First-principles data

clean Ru(0001) surface, reaction MoO2Cl2 → MoO2Cl* + Cl* at a full inhibitor layer of butylphosphonic acid (bound by BuPO3H2 → PC4H10O3* + ½ H2; 5.7 per nm²), at a gas pressure of 10 Pa, in a 1.57 nm² simulation cell / transition-state theory on r2SCAN+rVV10 (remark: not checked against measurements; an inhibitor lifts off the surface, over an unknown barrier; includes a rearrangement of the surface; the adsorbed precursor is ionized, so this holds only at about one per cell; the inhibitors move aside, over an unknown barrier; the reference layer relaxed to a lower form; the top may be a constrained point on the way into the layer; with estimated vibrations) / Arrhenius activation energy of the reaction from the adsorbed state at 400 °C 0.59 eV / log10(ν / s⁻¹) of the reaction out of the adsorbed state at 400 °C 12.3 / log10 of the surface reaction rate constant relative to the adsorbed state, k in s⁻¹, T = 400 °C 7.9 / log10(r_fwd / s⁻¹) per site at 400 °C, reverse reaction neglected 1.5
hydroxylated SiO₂(101) in the α-cristobalite phase with 4.9 single (Q³) silanol sites per nm², reaction O-H* + HfCl4 → O-HfCl3* + HCl, at a gas pressure of 10 Pa, in a 1.63 nm² simulation cell / transition-state theory on r2SCAN+rVV10 (remark: this method missed its lab check on sticking probabilities; a higher saddle may lie on the way) / Arrhenius activation energy of the reaction from the adsorbed state at 250 °C 0.28 eV / log10(ν / s⁻¹) of the reaction out of the adsorbed state at 250 °C 12.9 / log10 of the surface reaction rate constant relative to the adsorbed state, k in s⁻¹, T = 250 °C 10.1 / log10 of the rate constant of the reverse reaction in s⁻¹ at 250 °C 12.2 / log10 γ (γ = reaction probability per collision) at 250 °C 0.0
Cu2O(100) with 5.6 bridging OH per nm² (a model of copper's native oxide), carrying the product of Mo(CO)6 → Mo(CO)5* + CO, reaction Mo(CO)5* + H2 → Mo(CO)5(H2) (which leaves the surface), 1.43 nm² cell, gas at 10 Pa / transition-state theory on HSE06-D3(BJ)//r2SCAN+rVV10 (remark: not checked against measurements; an upper limit) / Arrhenius activation energy of the reaction from the adsorbed state at 250 °C 0.81 eV / log10 of the surface reaction rate constant relative to the adsorbed state, k in s⁻¹, T = 250 °C 3.0 / log10 of the rate constant of the reverse reaction in s⁻¹ at 250 °C 10.3 / log10 γ (γ = reaction probability per collision) at 250 °C -8.9
Si(100) (2×1) reconstructed surface with every dimer atom capped by one H, reaction Si-H* + HfCp2Cl2 → Si-Cl* + HfH(C5H5)2Cl (HfCp2Cl2 = dichlorobis(cyclopentadienyl)hafnium), at a gas pressure of 10 Pa, in a 1.18 nm² simulation cell / transition-state theory on HSE06-D3(BJ)//r2SCAN+rVV10 (remark: r2SCAN+rVV10 missed its lab check on sticking probabilities) / Arrhenius activation energy of the reaction from the adsorbed state at 250 °C 1.28 eV / log10 of the surface reaction rate constant relative to the adsorbed state, k in s⁻¹, T = 250 °C -0.2 / log10 of the rate constant of the reverse reaction in s⁻¹ at 250 °C 7.2 / log10 γ (γ = reaction probability per collision) at 250 °C -11.6